First-principles data

α-AlF3, W substitutional on Al | DD-RSH-CAM | distance from the W atom to its nearest neighbour, F (charge -5): 2.07 Å | displacement of the W atom from the lattice site (charge -5): 0.42 Å